With r2SCAN, we obtain for RuPdNi2Ge4 (space group Pm) (-0.75% biaxial strain in the (001) plane) a D(E) averaged from about 0.2 eV below to about 0.2 eV above E_F of 0.313 states/eV per atom, a ΔE vs. the undeformed cell of 1.249 meV/atom and a mean biaxial stress (tension positive) of -1.802 GPa.
With SCAN, we obtain for InS (space group Fm-3m) a D(E) averaged from about 0.2 eV below to about 0.2 eV above E_F of 0.462 states/eV per atom and an average v_F of 8.095 10⁵ m/s.
Calculations on Fe2SbTe (space group P-6m2) (-0.8% uniaxial strain along [0001]) with PBEsol yield a D(E) averaged from about 0.2 eV below to about 0.2 eV above E_F of 0.767 states/eV per atom, an average v_F of 3.500 10⁵ m/s, a spin polarisation in the vicinity of the Fermi level of -17.88 %, a largest atomic spin magnetic moment of 1.247 μ_B, a ΔE vs. the undeformed cell of 0.634 meV/atom and a uniaxial stress (tension positive) of -1.626 GPa.
With rVV10, we obtain for Ti2TaNbN4 (space group Pmm2) (on the lattice of Zr2TaNbN4) a D(E) averaged from about 0.2 eV below to about 0.2 eV above E_F of 0.497 states/eV per atom.
With LDA, we obtain for a sheet of NbWS3Se a D(E) averaged from about 0.2 eV below to about 0.2 eV above E_F of 0.442 states/eV per atom.
Calculations on Sn4C3Ge (space group P3m1) (at 2 GPa) with rev-vdW-DF2 yield a D(E) averaged from about 0.2 eV below to about 0.2 eV above E_F of 0.236 states/eV per atom.
Calculations on TiVCN (space group P3m1) with PBEsol yield a D(E) averaged from about 0.2 eV below to about 0.2 eV above E_F of 0.812 states/eV per atom, an average v_F of 2.147 10⁵ m/s, a spin polarisation in the vicinity of the Fermi level of 14.55 % and a largest atomic spin magnetic moment of 0.220 μ_B.
With PBE, we obtain for L10 PdZn (space group P4/mmm) a D(E) averaged from about 0.2 eV below to about 0.2 eV above E_F of 0.225 states/eV per atom and an average v_F of 10.48 10⁵ m/s.
With LDA, we obtain for Hf2MoTi2N5 (space group Imm2) a D(E) averaged from about 0.2 eV below to about 0.2 eV above E_F of 0.497 states/eV per atom.
With PBE, we obtain for a free-standing 2D crystal of NbSSe (-1.5% uniaxial strain in its plane, at right angles to a shortest lattice vector) a D(E) averaged from about 0.2 eV below to about 0.2 eV above E_F of 0.921 states/eV per atom, a ΔE vs. the undeformed cell of 1.832 meV/atom and a uniaxial stress as force per unit width (positive for tension) of -1.245 N/m.
With r2SCAN, we obtain for Cu2CdSnO4 (space group P-3m1) (+0.8% biaxial strain in the (11-20) plane) (remark: doubtful: the average over energy may be far from the value at the Fermi level itself, and can even change the other way) a D(E) averaged from about 0.2 eV below to about 0.2 eV above E_F of 0.560 states/eV per atom.
Calculations on Cd2OTe (space group P3m1) (at 1 GPa) with PBE yield a D(E) averaged from about 0.2 eV below to about 0.2 eV above E_F of 0.253 states/eV per atom.
With PBE+D3(BJ), we obtain for NaCu2 (space group P6/mmm) a D(E) averaged from about 0.2 eV below to about 0.2 eV above E_F of 0.281 states/eV per atom.
Calculations on B2 CuZn with r2SCAN+rVV10 yield a D(E) averaged from about 0.2 eV below to about 0.2 eV above E_F of 0.235 states/eV per atom and an average v_F of 14.06 10⁵ m/s.
With optB88-vdW, we obtain for NbMo3C2N2 (space group Pm) (-0.8% biaxial strain in the (010) plane) a D(E) averaged from about 0.2 eV below to about 0.2 eV above E_F of 0.269 states/eV per atom.
Calculations on VSnS4 (space group C2/m) with PBE yield a D(E) averaged from about 0.2 eV below to about 0.2 eV above E_F of 0.491 states/eV per atom, a spin polarisation in the vicinity of the Fermi level of 65.14 % and a largest atomic spin magnetic moment of 1.155 μ_B.
With LDA, we obtain for NbRu2Ti (space group Fm-3m) (remark: doubtful) a D(E) averaged from about 0.2 eV below to about 0.2 eV above E_F of 0.840 states/eV per atom.
With MS2, we obtain for TaNb3CN3 (space group R3m) a D(E) averaged from about 0.2 eV below to about 0.2 eV above E_F of 0.406 states/eV per atom.
Calculations on Ni2PtPd (space group C2/m) (-2% biaxial strain in the (001) plane) with WC yield a D(E) averaged from about 0.2 eV below to about 0.2 eV above E_F of 1.449 states/eV per atom, an average v_F of 2.627 10⁵ m/s, a spin polarisation in the vicinity of the Fermi level of -68.26 % and a largest atomic spin magnetic moment of 0.773 μ_B.
Calculations on Hf2ZrSe5Te (space group Cm) (-3% biaxial strain in the (100) plane) with optB88-vdW (remark: doubtful) yield a D(E) averaged from about 0.2 eV below to about 0.2 eV above E_F of 0.116 states/eV per atom.
With PBEsol, we obtain for a free-standing 2D crystal of HfSTe (+1.2% biaxial strain in its plane) a D(E) averaged from about 0.2 eV below to about 0.2 eV above E_F of 0.198 states/eV per atom, a ΔE vs. the undeformed cell of 1.979 meV/atom and a mean in-plane stress (σ_xx + σ_yy)/2 (negative in compression) of 0.847 N/m.
With PBEsol, we obtain for HfTi2MoN4 (space group P3m1) a D(E) averaged from about 0.2 eV below to about 0.2 eV above E_F of 0.566 states/eV per atom.
With PBE+D3, we obtain for PbBi (space group P-6m2) a D(E) averaged from about 0.2 eV below to about 0.2 eV above E_F of 0.547 states/eV per atom, an average v_F of 11.79 10⁵ m/s and an energy relative to the Cmmm phase of -3.29 meV/atom.
Calculations on ordered Hf0.5Ti0.5Si (space group Pmmm) with LAK yield a D(E) averaged from about 0.2 eV below to about 0.2 eV above E_F of 0.429 states/eV per atom.
With LDA, we obtain for AlB2-type LuB2 (space group P6/mmm) a D(E) averaged from about 0.2 eV below to about 0.2 eV above E_F of 0.298 states/eV per atom and an average v_F of 6.754 10⁵ m/s.
Calculations on CoCuGeSi (space group Pm) (-1.6% uniaxial strain along [010]) with PBEsol yield a D(E) averaged from about 0.2 eV below to about 0.2 eV above E_F of 0.356 states/eV per atom, a ΔE vs. the undeformed cell of 1.157 meV/atom and a uniaxial stress (tension positive) of -1.638 GPa.
Calculations on FeNiB (space group Fmmm) with PBE yield a D(E) averaged from about 0.2 eV below to about 0.2 eV above E_F of 0.771 states/eV per atom, a spin polarisation in the vicinity of the Fermi level of -19.97 % and a largest atomic spin magnetic moment of 1.849 μ_B.
With optB86b-vdW, we obtain for ZrMoN2 (space group P-3m1) (+1% biaxial strain in the (11-20) plane) a D(E) averaged from about 0.2 eV below to about 0.2 eV above E_F of 0.327 states/eV per atom.
Calculations on CaAl2Ge2 (space group P-3m1) with PBEsol yield a D(E) averaged from about 0.2 eV below to about 0.2 eV above E_F of 0.122 states/eV per atom, an unscreened plasma energy averaged over polarisation directions of 2.022 eV, a direction-averaged resistivity scaling figure of merit (ρ_0λ) of 63.71 10⁻¹⁶ Ω m², a resistivity–mean free path product in the basal plane of 54.95 10⁻¹⁶ Ω m² and a ρ_0λ along c of 93.50 10⁻¹⁶ Ω m².
Calculations on FeCoB2 (space group Amm2) (+4.5% shear strain between [001] and [100]) with PBE yield a D(E) averaged from about 0.2 eV below to about 0.2 eV above E_F of 0.618 states/eV per atom, an average v_F of 2.115 10⁵ m/s, a spin polarisation in the vicinity of the Fermi level of -31.89 %, a largest atomic spin magnetic moment of 1.006 μ_B, a ΔE vs. the undeformed cell of 9.281 meV/atom and a shear stress σ_s of 8.441 GPa.
Calculations on ThCr2Si2-type SrCo2P2 (space group I4/mmm) with LDA yield a D(E) averaged from about 0.2 eV below to about 0.2 eV above E_F of 0.829 states/eV per atom and a largest atomic spin magnetic moment of 0.001 μ_B.
Calculations on TiMoN2 (space group P-6m2) with rSCAN yield a D(E) averaged from about 0.2 eV below to about 0.2 eV above E_F of 0.558 states/eV per atom and an average v_F of 2.667 10⁵ m/s.